Calculated properties

[r2SCAN+rVV10] OH-terminated α-cristobalite SiO2(101), 4.9 single SiOH/nm², reaction O-TaCl4* + NH3 → O-TaCl3(NH2)* + HCl (co-reactant's ligand exchange; following O-H* + TaCl5 → O-TaCl4* + HCl; the grafted Ta is bonded to one O and one OH of the surface), 1.63 nm² cell: interatomic distance of the newly created Ta-N bond in the reaction product = 1.92 Å, interatomic distance of the newly created H-O bond in the reaction product = 0.96 Å